Computed values

crystal	symmetry	case	method	remark	result
Ag2GaAlTe4	I-4	n-type carriers	HSE06 + spin-orbit coupling	-	thermoelectric power at 600 K and a carrier density of 1e+18 cm⁻³ -354 μV/K; thermoelectric power at 600 K and a carrier density of 1e+19 cm⁻³ -189 μV/K; thermoelectric power at 600 K and a carrier density of 1e+20 cm⁻³ -112 μV/K
Ge2SiO6	C2/c	positive charge carriers (holes)	r2SCAN + spin-orbit coupling	-	thermoelectric power at 600 K and a carrier density of 1e+18 cm⁻³ 801 μV/K; thermoelectric power at 600 K and a carrier density of 1e+19 cm⁻³ 602 μV/K; thermoelectric power at 600 K and a carrier density of 1e+20 cm⁻³ 404 μV/K; thermoelectric power at 600 K and a carrier density of 1e+21 cm⁻³ 201 μV/K
Ca3Al2O6	I4/mmm	n-type carriers	HSE06 + spin-orbit coupling	-	thermoelectric power at 600 K and a carrier density of 1e+18 cm⁻³ -554 μV/K; thermoelectric power at 600 K and a carrier density of 1e+19 cm⁻³ -359 μV/K; thermoelectric power at 600 K and a carrier density of 1e+20 cm⁻³ -191 μV/K; thermoelectric power at 600 K and a carrier density of 1e+21 cm⁻³ -78 μV/K
Ga4TiO8	C2/m	positive charge carriers (holes)	r2SCAN + spin-orbit coupling	The holes are so heavy that they may hop rather than move in bands, which the calculation assumes	thermoelectric power at 600 K and a carrier density of 1e+18 cm⁻³ 804 μV/K; thermoelectric power at 600 K and a carrier density of 1e+19 cm⁻³ 606 μV/K; thermoelectric power at 600 K and a carrier density of 1e+20 cm⁻³ 409 μV/K; thermoelectric power at 600 K and a carrier density of 1e+21 cm⁻³ 220 μV/K